Calculated properties

Crystal & Space group & Case & Method & Remark & Result \\
\hline
ordered Si0.5Ge0.5 & R-3m & - & GFN1-xTB (tight binding) & - & cell volume per atom 23.0 Å³ per atom \\
WRuAg2 & Ama2 & - & r²SCAN & doubtful & e-ph coupling constant 0.366; average distance an electron travels between collisions at 300 K 4.547 nm \\
H4PbNCl3 & R3 & sheared by +1.12% between the [1-100] and [0001] axes & DD-RSH-CAM & - & theoretical smallest direct gap 4.779 eV \\
LaAu2ZnGa2 & P-3m1 & - & r²SCAN & - & formation energy -0.57 eV per atom \\
LiBa2AgAs2 & P-6m2 & - & GGA-PBEsol & - & bulk modulus 46 GPa \\
TiZnAl & P-6m2 & on the lattice of TiZnGa & r²SCAN & - & mean nearest-neighbour distance 2.563 Å; mean bond length between the Al site and its 3 nearest neighbours 2.425 Å \\
Sr2NbO4 & I4/mmm & +2% [110] uniaxial strain, lateral dimensions fixed & MACE-MPA-0 (machine-learned potential) & without LO-TO splitting & highest optical phonon frequency at Γ 526 cm^-1 \\
YScSe2 & P4/mmm & - & r²SCAN & - & theoretical energy gap 0.00 eV \\
ordered Cs0.5K0.5C4N3 & Cm & - & SCAN & doubtful: it includes the strain energy of another functional's geometry & formation energy 0.03 eV per atom \\
ordered Hf2.5Zr0.5C & C2/m & - & MACE-MPA-0 (machine-learned potential) & - & formation energy -0.45 eV per atom \\
CdAl2SeTe3 & P1 & - & DD-RSH-CAM & - & theoretical smallest direct gap 2.749 eV \\
ordered Sr0.5Ca0.5Te & R-3m & - & AM05 & - & theoretical energy gap 1.90 eV \\
ScPd5S & P4/mmm & - & HSE03+SOC & - & cell volume per atom 15.6 Å³ per atom \\
Ca4O4BrCl3 & Cm & - & r2SCAN+D3(BJ) & - & mass density 2.867 g cm⁻³; mean nearest-neighbour distance 2.202 Å; a-axis length 18.02 Å; lattice constant b 4.397 Å; lattice parameter c 6.192 Å; cell angle beta (conventional cell) 104.2 deg \\
Rh3Sn & Fmmm & - & AM05 & - & density of states within about 0.4 eV of the Fermi energy 1.106 states/eV per atom \\
Zr2Sn & I4/mmm & - & HSE & - & density of states within about 0.2 eV of the Fermi energy 0.385 states/eV per atom; mean carrier speed at the Fermi energy 3.353 10⁵ m/s \\